HSE06 ΔSCF on r²SCAN+rVV10 geometries gives a surface Hf atom (bonded to 3 O and 4 F, and to C of the adsorbate; 2.2 Å below the adsorbate-free surface's top heavy atom) beside intact adsorbed AlEt3 on fluorinated (-111) surface of monoclinic HfO<sub>2</sub> with 18.3 F atoms per nm² (surface coverage 0.76 nm⁻²) (remark: its lab check passed, but had no case like this; the surface is metastable, as it has a lower form; partly dissociated, with a bond stretched by over 18%; its calibration, in a metal, may not carry over; a bond of the surface opens; less sure, as electrons probably drifted into a level that the hole pulls down; less sure for a transition metal in a compound) a Hf 4f7/2 binding energy (referenced to the vacuum level of the adsorbate-free surface, calibrated to one measured line) of 24.44 eV.